Computed values

formula  symmetry  system  functional  remark  result
TaAu2Cu  P4/mmm  -  EAM (force field)  doubtful: it relaxed to a cell whose proportions differ from the given one's by over 8%  volume 16.4 Å³ per atom
hexagonal TmFe2Al6Ge3  #191  -  PBE  -  volume 16.9 Å³ per atom
orthorhombic NbWRu2Rh2  #44  -  HSEsol  -  volume 14.7 Å³ per atom
Ga5P3As2  C2  -  GFN1-xTB (tight binding)  -  volume 23.0 Å³ per atom
orthorhombic Tilden's reagent  #62  -  rVV10  -  volume 17.8 Å³ per atom
In2NAs  R3m  -  PBEsol  doubtful  mean Fermi velocity 3.578 10⁵ m/s
GeSi7  R-3m  +2.4% biaxial strain in the (0001) plane, other dimensions held  PBEsol  -  density of states within about 0.2 eV of the Fermi level 0.463 states/eV per atom; energy relative to the unstrained cell 13.02 meV/atom; mean in-plane stress, positive in tension 3.790 GPa
tetragonal zirconium digermanide  #129  -  LDA  doubtful: it includes the strain energy of another functional's geometry  energy relative to the P6222 structure 173.8 meV/atom